First-principles data

tetragonal Cs2InH5 (No. 123) | DFT-HSE06 | calculated band gap 2.51 eV
VPd2Au (P4/mmm) | SevenNet-0 (machine-learned potential) | formation energy -0.21 eV per atom
Fe3CuPtNi7 (Pmmm) | DFT-PBEsol | volume 11.2 Å³ per atom
cubic perovskite KNbO3 | DFT-r2SCAN (remark: doubtful) | mean electron effective mass 0.42 electron masses
tetragonal PtS (No. 84), ε_biax = +2% in the (100) plane | DFT-PBEsol | calculated band gap 0.00 eV [lab value: unstrained PtS (P42/mmc): band gap = 0.64 eV (thermal gap)]
TiTe3 (P4/mmm), +2% biaxial strain in the (110) plane, other dimensions held | DFT-HSE06 | calculated band gap 0.00 eV
monoclinic Ir3CuAl4 (No. 10) | PET-MAD-S 1.6 (machine-learned potential) | volume 13.6 Å³ per atom
Cr7Sn (I4/mmm) | DFT-r2SCAN (remark: doubtful) | bulk modulus 94 GPa